Calculated properties

Formula, Symmetry, Case, Theory, Remark, Result
step from cyclo[C(C(CH3)2)CHCHC(CH2)CHCH]* and O* (initial state) to cyclo[C(C(CH2)(CH3))CHCHC(CH2)CHCH]* and OH* (final state) on the Ru(0001) facet, -, -, RPBE//rev-vdW-DF2, "the barrier may be too low, as DFT didn't follow the whole path", activation barrier from the separately adsorbed reactants 1.15 eV
nickel monosilicide, "Pnma, no. 62", point defect Cu_Si, r²SCAN, not checked against measurements, solution energy (against bulk Cu and bulk Si) 1.01 eV
a free-standing (111) film of 3 cation layers cut from monoclinic (P21/c) HfO2, -, with 4 H2O taken up on each face per 49 Å² cell, LDA on r2SCAN+rVV10 geometries, the same calculation in r2SCAN+rVV10 missed its lab check, "surface energy (mean of both faces, relative to the crystal and free H2O at 0 K) -0.54 J/m2; energy change from the bare film (per H2O taken up, negative if favorable) -1.640 eV"
"initially bare Si(100), with buckled dimers (p(2×2)), then modified (added F: 6.8 per nm²)", -, "recoil ejection of F from the surface, kick along the outward normal to the F atom, which has 1 F-Si bond to the surface and is outermost, 1.18 nm² cell at 0 K", r²SCAN, -, length of its F-Si bond to the surface (before the kick) 1.61 Å; Bader charge of the kicked F (before the kick) -0.84 e
D024 Ni3Ti, -, DFT-r2SCAN optimised crystal structure, HSE06 + Boltzmann transport with a constant relaxation time, the same calculation in r2SCAN missed its lab check on Hall coefficients for a constant mean free path; a component's sign depends on the scattering that is assumed, ordinary weak-field Hall coefficient at 295 K (negative if electron-like) (field along a) 12.6 ×10⁻¹⁰ m³/C; ordinary weak-field Hall coefficient at 295 K (negative if electron-like) (field along c) 41.2 ×10⁻¹⁰ m³/C; ordinary weak-field Hall coefficient at 295 K (negative if electron-like) (averaged over directions) 22.2 ×10⁻¹⁰ m³/C
loss of neutral C2H4 on electron ionization of gas-phase Mo(C2H4) to leave Mo⁺ and 2 free electrons, -, -, PBE0-D3(BJ)//ωB97X-D3(BJ), not checked against measurements, thermochemical threshold energy at 0 K 8.08 eV
one molybdenum atom replacing silicon in the outermost plane of the silicon-terminated (111) face of TiSi2 in the C54 structure, -, indices refer to a cell with a < b < c, r2SCAN+rVV10 on rescaled rev-vdW-DF2 geometries, the same calculation in rev-vdW-DF2 missed its lab check on pure metals; the clean surface is partly reconstructed, "substitution energy (Mo taken from solid Mo, Si returned to solid Si) 1.90 eV; segregation energy (from the like site 4.4 Å deep, negative if this site is favored) 0.23 eV"
a-InGaZnO4 cooled at a rate of 270 × 10¹² K/s, -, "In atom (neighbours O at 2.12, 2.21, 2.22, 2.23, 2.24 and 2.28 Å; nearest metal Ga at 2.92 Å; 3.62 Å from the defect) at interstitial H (charge 0; as H on metal; nearest metals Zn at 1.7 Å, In at 2.1 Å, Ga at 2.7 Å, Zn at 2.8 Å and Ga at 3.0 Å)", HSE06 on r2SCAN geometries, a learned potential made the glass; the structure isn't a minimum in HSE06; this method's Ga and In couplings were 30 to 70% too small in two measured radicals; the isotropic part lacks core polarization; this form is never the stable one in HSE06, isotropic ¹¹⁵In hyperfine coupling -32.9 MHz; principal ¹¹⁵In hyperfine value (smallest in size) -32.1 MHz; principal ¹¹⁵In hyperfine value (middle in size) -33.1 MHz; principal ¹¹⁵In hyperfine value (largest in size) -33.5 MHz
ordered Hf0.5Zr0.5O2, "Pc, no. 7", "Va_O-C_O pair, polar orthorhombic phase, Hf and Zr in alternate (001) planes, charge -1, spin 1/2, on the O site with 1 Hf and 2 Zr at a mean 2.11 Å and the O site with 2 Hf and 2 Zr at a mean 2.19 Å, about C1 symmetry, nucleus: Hf with 6 O at 2.09 to 2.29 Å and 1 C at 2.15 Å, 6.14 Å from the atom with the most spin", HSE, this charge is never the stable one; the isotropic part lacks core polarization, principal ¹⁷⁷Hf hyperfine value (smallest in size) 38.7 MHz; principal ¹⁷⁷Hf hyperfine value (middle in size) 39.8 MHz; principal ¹⁷⁷Hf hyperfine value (largest in size) 43.6 MHz
"SiMe3Cl adsorbed on bare θ-TaN(0001), ending in Ta", -, molecularly adsorbed at 1.12 per nm², vdW-DF2, "the same calculation in r2SCAN+rVV10 missed its lab check; the surface is metastable, as it has a lower form; at best metastable, as a reacted form is lower in r2SCAN+rVV10", adsorption energy (negative if bound) -0.42 eV
Si3Ge (P-4m2) with Ga on 2.08% of the Ge sites (2.5×10²⁰ cm⁻³), -, "ordered alloy, periodic array of neutral dopants, at the undoped r2SCAN lattice", r²SCAN, the same calculation in HSE06 missed its lab check, change from spin-orbit coupling in the optical effective mass (undoped host with as many holes in rigid bands) 11 %
an isolated pair of neutral Rh and Pd atoms, -, "lowest electronic state found, head-on collision, by centre-of-mass energy", scalar-relativistic LDA, not checked against measurements, distance of closest approach (at 1000 eV) 0.694 Å; distance of closest approach (at 3000 eV) 0.4972 Å